| formula | space group | system | functional | remark | result |
|---|---|---|---|---|---|
| amorphous In2O3 (a-In2O3) | - | In atom (bonded to 5 O; 3.04 Å from the defect) at an O vacancy (charge 0; the missing O was bonded to 3 In; nearest metals In at 1.5 Å, In at 1.8 Å, In at 3.0 Å, In at 3.6 Å and In at 3.7 Å) | HSE06 on r2SCAN geometries | such values missed their lab check, which had only other elements; a learned potential made the glass | ¹¹⁵In NMR quadrupolar coupling parameter C_Q -312 MHz |
| gas-phase dissociative electron attachment e⁻ + ZnHEt → ZnEt⁻ + H | - | - | ωB97M-V//ωB97X-D3(BJ) | not checked against measurements | thermochemical threshold E_th(0 K) 2.56 eV |
| hydroxylated (-111) surface of monoclinic HfO2 with 2.3 terminal and 2.3 bridging OH groups per nm² | - | Hf atom (in H2HfO2; bonded to 2 O, and to 2 O of the surface) of the adsorbed product of the step O-H* + O-Hf(OH)3* → (O)2Hf(OH)2* + H2O (earlier: HfCl4 binds at O-H and loses Cl as HCl, then H2O replaces the grafted group's Cl with OH, releasing HCl (three times)), surface coverage 0.76 nm⁻² | PBEsol ΔSCF on r2SCAN+rVV10 geometries | its lab check passed, but had no case like this; the product may have lower forms; less sure for a transition metal in a compound | E_B(Hf 4f7/2) − E_B(substrate Hf 4f7/2) 0.31 eV |
| cubic Co | Fm-3m | one carbon atom captured by a single vacancy, ferromagnetic, equilibrium vacancy concentration, CH4 and H2 at 1 bar each, assuming no compound formation | r2SCAN on rescaled RPBE geometries | not checked against measurements; this functional tends to overestimate metals' moments | log₁₀ c_eq (dissolved C atoms per host atom, T = 100 °C) -46.7; log₁₀ c_eq (dissolved C atoms per host atom, T = 400 °C) -23.2; log₁₀ c_eq (dissolved C atoms per host atom, T = 800 °C) -12.0 |